Within r²SCAN, tetragonal Ga1 Si3 W2 (P4mm, tetragonal) is found to have an electrons per atom (filled shells, W 5d) of 5.3, a band centre from the Fermi level (filled shells, W 5d) of -2.67 eV, an electrons per atom (filled shells, Ga 4s) of 1.0, a band centre from the Fermi level (filled shells, Ga 4s) of -6.66 eV, an electrons per atom (filled shells, Ga 4p) of 2.2 and a band centre from the Fermi level (filled shells, Ga 4p) of -4.30 eV.
W5Cr (Cmmm) was studied in r²SCAN, where its electrons per atom (filled shells, W 5d) equals 4.9, its band centre from the Fermi level (filled shells, W 5d) equals -3.19 eV, its electrons per atom (filled shells, Cr 3d) equals 5.2 and its band centre from the Fermi level (filled shells, Cr 3d) equals -2.20 eV.
Within r²SCAN, hexagonal Cu1 Ge1 Se7 Y3 (P6₃, hexagonal) is found to have an electrons per atom (filled shells, Se 4p) of 4.6 and a band centre from the valence band top (filled shells, Se 4p) of -2.60 eV.
Within r²SCAN, orthorhombic Cu4 Zn4 Zr3 (Immm, orthorhombic) is found to have an electrons per atom (filled shells, Zr 4d) of 3.5, a band centre from the Fermi level (filled shells, Zr 4d) of -2.07 eV, an electrons per atom (filled shells, Cu 3d) of 9.7, a band centre from the Fermi level (filled shells, Cu 3d) of -3.31 eV, an electrons per atom (filled shells, Zn 3d) of 9.9 and a band centre from the Fermi level (filled shells, Zn 3d) of -7.46 eV.
trigonal Ce1 Ge1 I2 La1 (P3m1, trigonal) was studied in r2SCAN+rVV10, where its electrons per atom (filled shells, La 5d) equals 1.9, its electrons per atom (filled shells, La 4f) equals 0.2, its band centre from the valence band top (filled shells, La 4f) equals -1.44 eV, its electrons per atom (filled shells, Ce 5d) equals 1.8, its electrons per atom (filled shells, Ce 4f) equals 1.2 and its band centre from the valence band top (filled shells, Ce 4f) equals -0.10 eV.
Within r²SCAN, orthorhombic Ca1 Ge4 Sr1 (Immm, orthorhombic) is found to have an electrons per atom (filled shells, Ge 4s) of 1.5, a band centre from the Fermi level (filled shells, Ge 4s) of -8.53 eV, an electrons per atom (filled shells, Ge 4p) of 3.1 and a band centre from the Fermi level (filled shells, Ge 4p) of -3.03 eV.
ScTaCo2Bi2 (Pmn21) was studied in r²SCAN, where its electrons per atom (filled shells, Sc 3d) equals 2.0, its band centre from the valence band top (filled shells, Sc 3d) equals -1.73 eV, its electrons per atom (filled shells, Ta 5d) equals 4.0, its band centre from the valence band top (filled shells, Ta 5d) equals -2.31 eV, its electrons per atom (filled shells, Co 3d) equals 8.1 and its band centre from the valence band top (filled shells, Co 3d) equals -1.47 eV.
monoclinic In1 Mn1 Pd4 (C2/m, monoclinic) was studied in r²SCAN, where its electrons per atom (filled shells, In 5p) equals 2.1 and its band centre from the Fermi level (filled shells, In 5p) equals -3.61 eV.
Within r²SCAN, AgInAs2O7 (C2/c) is found to have an electrons per atom (filled shells, As 4s) of 0.5, a band centre from the valence band top (filled shells, As 4s) of -9.80 eV, an electrons per atom (filled shells, As 4p) of 1.2, a band centre from the valence band top (filled shells, As 4p) of -5.91 eV, an electrons per atom (filled shells, O 2p) of 4.9 and a band centre from the valence band top (filled shells, O 2p) of -3.64 eV.
La3PTe2 (C2/c) was studied in r2SCAN+rVV10, where its electrons per atom (filled shells, La 5d) equals 2.1, its electrons per atom (filled shells, La 4f) equals 0.2, its band centre from the Fermi level (filled shells, La 4f) equals -2.26 eV, its electrons per atom (filled shells, P 3p) equals 3.8, its band centre from the Fermi level (filled shells, P 3p) equals -2.69 eV and its electrons per atom (filled shells, Te 5s) equals 1.6.
tetragonal Cd1 Hg2 Mg1 S4 (I4̄2m, tetragonal) was studied in r2SCAN+rVV10, where its electrons per atom (filled shells, Hg 5d) equals 10, its band centre from the valence band top (filled shells, Hg 5d) equals -6.09 eV, its electrons per atom (filled shells, Cd 4d) equals 10, its band centre from the valence band top (filled shells, Cd 4d) equals -7.69 eV, its electrons per atom (filled shells, S 3p) equals 5.2 and its band centre from the valence band top (filled shells, S 3p) equals -2.18 eV.
cubic Al5 Mn24 (I4̄3m, cubic) was studied in r²SCAN, where its electrons per atom (filled shells, Mn 3d) equals 5.7, its band centre from the Fermi level (filled shells, Mn 3d) equals -2.96 eV, its electrons per atom (filled shells, Al 3p) equals 2.8 and its band centre from the Fermi level (filled shells, Al 3p) equals -3.74 eV.
monoclinic B4 Ir3 Rh3 Sc2 (P2/m, monoclinic) was studied in r²SCAN, where its electrons per atom (filled shells, B 2p) equals 2.5 and its band centre from the Fermi level (filled shells, B 2p) equals -5.28 eV.
Within r2SCAN+U, triclinic Cu2 O24 P6 Ti3 W1 (P1, triclinic) is found to have an electrons per atom (filled shells, Cu 3d) of 9.7, a band centre from the valence band top (filled shells, Cu 3d) of -0.55 eV, an electrons per atom (filled shells, Ti 3d) of 1.9, a band centre from the valence band top (filled shells, Ti 3d) of -6.12 eV, an electrons per atom (filled shells, W 5d) of 3.5 and a band centre from the valence band top (filled shells, W 5d) of -4.59 eV.
Within r2SCAN+rVV10, Sr8Pd2P (C2/m) is found to have an electrons per atom (filled shells, Pd 4d) of 9.7, a band centre from the Fermi level (filled shells, Pd 4d) of -2.88 eV, an electrons per atom (filled shells, P 3p) of 5.0 and a band centre from the Fermi level (filled shells, P 3p) of -2.30 eV.
Within r2SCAN+U+rVV10, trigonal Cl6 Co1 K1 Mg1 (P312, trigonal) is found to have an electrons per atom (filled shells, K 3p) of 6.0, a band centre from the valence band top (filled shells, K 3p) of -11.29 eV, an electrons per atom (filled shells, Co 3d) of 7.4, a band centre from the valence band top (filled shells, Co 3d) of -1.92 eV, an electrons per atom (filled shells, Cl 3p) of 5.6 and a band centre from the valence band top (filled shells, Cl 3p) of -1.59 eV.
hexagonal Co1 Er8 Ga3 (P6₃mc, hexagonal) was studied in r²SCAN, where its electrons per atom (filled shells, Ga 4p) equals 2.6 and its band centre from the Fermi level (filled shells, Ga 4p) equals -1.92 eV.
Within r²SCAN, hexagonal Ni1 U1 Zn1 (P6̄2m, hexagonal) is found to have an electrons per atom (filled shells, U 6d) of 3.3, a band centre from the Fermi level (filled shells, U 6d) of -2.55 eV, an electrons per atom (filled shells, U 5f) of 2.9, a band centre from the Fermi level (filled shells, U 5f) of -0.78 eV, an electrons per atom (filled shells, Ni 3d) of 8.8 and a band centre from the Fermi level (filled shells, Ni 3d) of -2.34 eV.
Within r²SCAN, SrPdGe (I41md) is found to have an electrons per atom (filled shells, Pd 4d) of 9.4, a band centre from the Fermi level (filled shells, Pd 4d) of -3.17 eV, an electrons per atom (filled shells, Ge 4s) of 1.6, a band centre from the Fermi level (filled shells, Ge 4s) of -8.38 eV, an electrons per atom (filled shells, Ge 4p) of 3.3 and a band centre from the Fermi level (filled shells, Ge 4p) of -2.15 eV.
Within r2SCAN+rVV10, monoclinic Cs1 Lu1 P2 Se7 (C2, monoclinic) is found to have an electrons per atom (filled shells, Se 4p) of 4.5 and a band centre from the valence band top (filled shells, Se 4p) of -2.02 eV.
monoclinic Au6 Cu2 Zn1 (C2/m, monoclinic) was studied in r²SCAN, where its electrons per atom (filled shells, Cu 3d) equals 9.8, its band centre from the Fermi level (filled shells, Cu 3d) equals -2.44 eV, its electrons per atom (filled shells, Au 5d) equals 9.8, its band centre from the Fermi level (filled shells, Au 5d) equals -4.69 eV, its electrons per atom (filled shells, Zn 3d) equals 10 and its band centre from the Fermi level (filled shells, Zn 3d) equals -7.76 eV.
triclinic Ag1 F1 Ni1 O4 S1 (P1̄, triclinic) was studied in r2SCAN+U, where its electrons per atom (filled shells, O 2p) equals 4.9, its band centre from the valence band top (filled shells, O 2p) equals -4.06 eV, its electrons per atom (filled shells, F 2p) equals 5.7 and its band centre from the valence band top (filled shells, F 2p) equals -4.24 eV.
tetragonal Cu3 Ni1 Se4 (I4̄2m, tetragonal) was studied in r²SCAN, where its electrons per atom (filled shells, Cu 3d) equals 9.6, its band centre from the Fermi level (filled shells, Cu 3d) equals -2.58 eV, its electrons per atom (filled shells, Ni 3d) equals 8.6, its band centre from the Fermi level (filled shells, Ni 3d) equals -2.42 eV, its electrons per atom (filled shells, Se 4p) equals 4.7 and its band centre from the Fermi level (filled shells, Se 4p) equals -3.40 eV.
Within r²SCAN, orthorhombic Al1 Fe9 La2 (Cmmm, orthorhombic) is found to have an electrons per atom (filled shells, Al 3p) of 2.6 and a band centre from the Fermi level (filled shells, Al 3p) of -2.86 eV.
Within r2SCAN+rVV10, monoclinic As1 La4 S2 Sn1 (P2/m, monoclinic) is found to have an electrons per atom (filled shells, La 5d) of 2.0, an electrons per atom (filled shells, La 4f) of 0.2, a band centre from the Fermi level (filled shells, La 4f) of -2.03 eV, an electrons per atom (filled shells, Sn 5s) of 1.3, a band centre from the Fermi level (filled shells, Sn 5s) of -6.79 eV and an electrons per atom (filled shells, Sn 5p) of 2.9.
tetragonal Au1 Hf1 Zr1 (I4mm, tetragonal) was studied in r²SCAN, where its electrons per atom (filled shells, Hf 5d) equals 3.0, its band centre from the Fermi level (filled shells, Hf 5d) equals -2.03 eV, its electrons per atom (filled shells, Zr 4d) equals 3.1, its band centre from the Fermi level (filled shells, Zr 4d) equals -1.66 eV, its electrons per atom (filled shells, Au 5d) equals 9.5 and its band centre from the Fermi level (filled shells, Au 5d) equals -5.38 eV.
Within r²SCAN, orthorhombic S5 Sm2 Th1 (Pnma, orthorhombic) is found to have an electrons per atom (filled shells, Sm 5d) of 1.8, an electrons per atom (filled shells, Th 6d) of 2.3, an electrons per atom (filled shells, Th 5f) of 0.7, a band centre from the valence band top (filled shells, Th 5f) of -1.51 eV, an electrons per atom (filled shells, S 3p) of 4.6 and a band centre from the valence band top (filled shells, S 3p) of -2.08 eV.
orthorhombic In1 Sc1 Ti1 (Cmcm, orthorhombic) was studied in r²SCAN, where its electrons per atom (filled shells, Sc 3d) equals 1.9, its band centre from the Fermi level (filled shells, Sc 3d) equals -1.30 eV, its electrons per atom (filled shells, Ti 3d) equals 2.9, its band centre from the Fermi level (filled shells, Ti 3d) equals -0.98 eV, its electrons per atom (filled shells, In 5s) equals 1.2 and its band centre from the Fermi level (filled shells, In 5s) equals -5.93 eV.
rhombohedral Ba2 La1 Rh1 (R3m, rhombohedral) was studied in r²SCAN, where its electrons per atom (filled shells, Rh 4d) equals 8.6 and its band centre from the Fermi level (filled shells, Rh 4d) equals -2.27 eV.
triclinic C₁₀H₁₀N₂O₃ (P1̄, triclinic) was studied in r2SCAN+rVV10, where its electrons per atom (filled shells, C 2p) equals 2.6, its band centre from the valence band top (filled shells, C 2p) equals -5.17 eV, its electrons per atom (filled shells, H 1s) equals 0.6, its band centre from the valence band top (filled shells, H 1s) equals -6.57 eV, its electrons per atom (filled shells, O 2p) equals 4.8 and its band centre from the valence band top (filled shells, O 2p) equals -3.28 eV.
tetragonal Au3 Hf2 (I4/mmm, tetragonal) was studied in r²SCAN, where its electrons per atom (filled shells, Hf 5d) equals 3.1, its band centre from the Fermi level (filled shells, Hf 5d) equals -2.98 eV, its electrons per atom (filled shells, Au 5d) equals 9.5 and its band centre from the Fermi level (filled shells, Au 5d) equals -5.49 eV.
Within r²SCAN, tetragonal Al1 In1 Sc6 (P4/mmm, tetragonal) is found to have an electrons per atom (filled shells, Sc 3d) of 1.8, a band centre from the Fermi level (filled shells, Sc 3d) of -1.07 eV, an electrons per atom (filled shells, In 5s) of 1.2, a band centre from the Fermi level (filled shells, In 5s) of -5.91 eV, an electrons per atom (filled shells, In 5p) of 2.9 and a band centre from the Fermi level (filled shells, In 5p) of -1.93 eV.